Simulation summary

DFT (r2SCAN) predicts that Pt3Sb in contact with alumina (remark: a learned potential made the glass; this method failed a lab check: effective work function on HfO₂) has an effective work function of 4.97 eV.
r2SCAN+rVV10 with HSE06 band edges predicts that boron arsenide (110) [F-43m] covered by silicon carbide (110) [F-43m] has a VBO (SiC relative to BAs) of -0.889 eV and a CBO (SiC relative to BAs) of -0.419 eV.
r2SCAN+rVV10 gives InGa3N4(010) [Cm] [wurtzite (11-20)] grown on aluminum phosphide (100) [F-43m] an interfacial work of separation of 2.20 J m-2, a shortest nearest-neighbour distance across the interface of 1.85 Å and an interface dipole (ID) of -0.254 eV.
DFT (r2SCAN) predicts that the (01-15) facet of MgZrO3 (magnesium zirconium trioxide) in R3c, no. 161 has a surface energy of 1.78 J m-2.